First-principles data

ordered In₀.₅Ga₀.₅Se (P6̄m2)
functional: PBE+D3(BJ)
unit-cell parameter a: 3.894 Å
c: 16.47 Å

cupric oxide (P4₂/mmc), H_O, 1 out of 16
functional: PBE
unit-cell parameter a: 2.934 Å
c: 5.135 Å
average distance from the dopant site to its 4 nearest neighbors: 1.823 Å
ΔV_atom/V_atom: -1.292 %

Hf₅Sb₄ (P6₃/mcm), Zr_Hf (14-fold site), 1 out of 20
functional: PBE
unit-cell parameter a: 8.778 Å
c: 5.909 Å
average distance from the dopant site to its 14 nearest neighbors: 3.250 Å
ΔV_atom/V_atom: 0.093 %

Ir2ZnB2 (I4/mmm), Au substituting for Zn, 1 in 5
functional: PBEsol
unit-cell parameter a: 2.952 Å
c: 12.90 Å
average distance from the dopant site to its 12 nearest neighbors: 2.780 Å
ΔV_atom/V_atom: 2.072 %